Simulation summary

formula  system  theory  remark  result
Si(100)-(2×1), with one H on each dimer atom  reaction Si-H* + SiH3(NiPr2) → Si-NiPr2* + SiH4 (ligand's swap with surface hydrogen), 1.18 nm² cell  rev-vdW-DF2//r2SCAN+rVV10  not checked against measurements  reactant adsorption energy (negative if bound) -0.49 eV; net energy change from isolated reactants to isolated products 0.32 eV; ΔE_rxn (separated reactants → separated products, best site found) -0.35 eV; energy change on going from infinitely separated reactants to surface-bound products, before any desorb 0.10 eV; desorption energy of the gaseous byproduct 0.22 eV
Ge(110), with one H on each top Ge atom  etch step (*Ge)(*GeH)2GeCl + HF(g) → (*Ge)(*GeH)GeClF + *GeH2 (HF breaking the Ge-Ge chain bond), 1.36 nm² cell  RPBE//r2SCAN+rVV10  not checked against measurements  reactant adsorption energy (negative if bound) -0.14 eV; reaction energy from separated reactants to product 1.43 eV; energy change on forming the product from the separated reactants at the most favourable site identified 1.35 eV
α-cristobalite SiO2(101) slab with 4.9 single Si–OH groups per square nanometer of surface  reaction O-H* + SiMe2(OMe)2 → O-SiMe2(OMe)* + MeOH (first ligand exchange), 1.63 nm² cell  rev-vdW-DF2//r2SCAN+rVV10  not checked against measurements  reactant adsorption energy (negative if bound) -0.92 eV; net energy change from isolated reactants to isolated products -0.44 eV; ΔE_rxn (separated reactants → separated products, best site found) -0.63 eV; energy change on going from infinitely separated reactants to surface-bound products, before any desorb -1.07 eV; desorption energy of the gaseous byproduct 0.63 eV
Si0.5Ge0.5(100)(2×1) with one F per dimer atom  etch step (*Si)SiF3 + F2(g) → *SiF + SiF4(g) (F2 breaking the last Si-Si back bond; once the site has reacted with 2 F2), at a site where one Si atom starts bonded to F at 1.56, F at 1.59, F at 1.60, Si at 2.34 Å, 1.22 nm² cell  r2SCAN+rVV10  not checked against measurements; one random arrangement of the alloy  adsorption energy before reaction (negative if bound) -0.23 eV